| crystal | symmetry | system | functional | result | expt. |
|---|---|---|---|---|---|
| Na₃Ba₃SbBi₂ | P31m | Rb_{Ba} center, 1 in 9 | r2SCAN meta-GGA | cell length a 8.647 Å; unit cell dimension c 5.129 Å; mean dopant–neighbour distance over the 15 closest atoms 4.034 Å; relative change in volume per atom 0.671 % | - |
| HfNi₄Al₃ | R3̄m | - | r2SCAN meta-GGA | cell length a 4.149 Å; unit cell dimension c 20.66 Å | - |
| La₈Rh₅Co | I4̄ | - | r2SCAN meta-GGA | cell length a 8.905 Å; unit cell dimension c 9.037 Å | - |
| Ni3Sn | P63/mmc | - | r2SCAN meta-GGA | cell length a 5.250 Å; unit cell dimension c 4.211 Å | a = 5.297 Å (LT, XRD) |